formula & space group & method & atomic volume [A^3/atom] \\
\hline
La2Pd6Sn & P-3m1 & r2SCAN+D3(BJ)-ATM & 19.8 \\
Hf$_{2}$TiN$_{3}$ & P2$_{1}$/m & PET-OMAD-S (machine-learned potential) & 10.7 \\
Ca3Zn & Pnma & DFT-PBEsol & 32.8 \\
SrAuZn & Pnma & DFT-HSE06 & 24.4 \\